Calculated properties

When a Ga atom (bonded to 4 O at 1.84 to 1.89 Å) (the lower in coupling of 2 such) in a-Ga-Zn-O (cation ratio Ga:Zn = 1:1) (defect-free, melt-quenched sample 4) is calculated with LAK on r2SCAN geometries (remark: such values missed their lab check; a learned potential made the glass), the ⁷¹Ga NMR quadrupolar coupling parameter C_Q is -10.2 MHz. We ran r2SCAN on r2SCAN+rVV10 geometries on one H2 molecule in As2Se3 with an amorphous structure (bottleneck of one cell, d(center–nearest atom) = 2.2 Å in the unperturbed host, guest–host d_min = 2.59 Å for H···Se) (remark: not checked against measurements; a learned potential made the glass; a lower path may be missing) and found that its permeation barrier (highest point on the lowest-barrier path through the glass, relative to the free gas) is 0.63 eV and its percolation barrier for diffusion through the glass, measured from the deepest site is 0.61 eV. We ran HSE06 on Be on Al's site next to Ge on Al's site in wurtzite AlN (P63mc) (charge -1, spin 1/2, about Cs symmetry, nucleus: Al with 4 N at 1.89 to 1.90 Å, 5.19 Å from the atom with the most spin, mean of 2 alike) (remark: this charge is never the stable one) and found that its ²⁷Al quadrupolar coupling constant is 1.91 MHz, its quadrupolar asymmetry parameter η_Q is 0.50, its Voronoi atomic spin population ρ is 0.005 electrons, its atomic s spin population ρ_s (PAW sphere) is 0.002 electrons and its net p-electron spin within the atom's projector augmented-wave sphere is 0.001 electrons. When the reaction H2* → 2 H* on Ni/Si-terminated NiSi(111) precovered with 6.9 Cl per nm² (cell cross-section 1.16 nm^2) is calculated with r2SCAN+rVV10//rev-vdW-DF2 (remark: the same calculation in rev-vdW-DF2 missed its lab check on clean surfaces' barriers; the layer rearranges into a higher form than its reference, and a lower one may exist; DFT didn't follow the whole path), the reverse reaction barrier with respect to separately adsorbed products is 0.56 eV.